Formula, Symmetry, Theory, Energy relative to the CuPt type structure [meV/atom]
PtAu, P4/nmm, MACE-MPA-0 (machine-learned potential), -4.33
AgPd, Fd-3m, r²SCAN, 1.86